DFT results

Within DFT (r2SCAN), K3Mo2O7Br (P63/mmc) is found to have a shortest Mo–O distance of 1.74 Å, a shortest K–O distance of 2.76 Å and a shortest K–Br distance of 3.27 Å.
CeSeCl (P21/c, monoclinic) was studied in r2SCAN+rVV10, where its formation energy per atom equals -2.4 eV atom⁻¹.
Within r2SCAN+rVV10, tantalum(IV) sulfide (C2/m, monoclinic) is found to have an imaginary dielectric function ε2 (interband only) at 0.5 eV of 8.2, an imaginary dielectric function ε2 (interband only) at 0.75 eV of 2.8, an imaginary dielectric function ε2 (interband only) at 1 eV of 12, an imaginary dielectric function ε2 (interband only) at 1.25 eV of 22, an imaginary dielectric function ε2 (interband only) at 1.5 eV of 18 and an imaginary dielectric function ε2 (interband only) at 2 eV of 10.
Zn2Pd2MgBa (P-3m1, trigonal) was studied in DFT (r2SCAN), where its stiffness matrix element C11 equals 106 GPa, its stiffness matrix element C12 equals 66.4 GPa, its stiffness matrix element C13 equals 33.4 GPa, its stiffness matrix element C33 equals 82.0 GPa, its stiffness matrix element C44 equals 19.6 GPa and its stiffness matrix element C14 equals 1.5 GPa.
LaY2ZrO (P4/mmm) was studied in DFT (r2SCAN), where its shortest Y–O distance equals 2.37 Å, its shortest La–O distance equals 2.65 Å and its shortest La–Zr distance equals 3.35 Å.
Co3TiSc2 (Cmmm, orthorhombic) was studied in DFT (r2SCAN), where its mean Bader effective charge QB of Sc equals 1.43 e, its mean Bader effective charge QB of Ti equals 1.29 e and its mean Bader effective charge QB of Co equals -1.39 e.
Sr3Zn5 (C2/m) was studied in DFT (r2SCAN), where its Zn 3d orbital occupancy per atom equals 10 and its occupied Zn 3d band centre relative to EF equals -7.35 eV.
Within DFT (r2SCAN), Cu4PtSc5 (P4/mmm, tetragonal) is found to have an unscreened Drude plasma frequency ħω_p of 5.06 eV, a lowest principal unscreened plasma frequency of 4.02 eV, a lowest plasmon frequency of 12.87 eV, a plasmonic quality factor −ε1/ε2 at 633 nm of 0.60, a solar energy absorption of an opaque layer of 39 % and a T_lum (film thickness 10 nm) of 55 %.
Ca7Ge3N2 (Cmmm, orthorhombic) was studied in hybrid DFT (HSE06), where its calculated energy band gap equals 0.0 eV.
Pd2BaGe (Pmmn, orthorhombic) was studied in DFT (r2SCAN), where its Ge 4p orbital occupancy per atom equals 3.2 and its occupied Ge 4p band centre relative to EF equals -3.09 eV.
Rh4Sr3As4 (I-43m, cubic) was studied in DFT (r2SCAN), where its D(EF) equals 0.84 per eV per atom.
CaSrSb (I4/mmm, tetragonal) was studied in r2SCAN+SOC, where its valence-band spin-splitting energy equals 0.00 meV, its valence-band spin-splitting strength αv equals 0.00 eV Å, its spin splitting of the conduction band equals 0.00 meV and its conduction-band spin-splitting coefficient α equals 0.00 eV Å.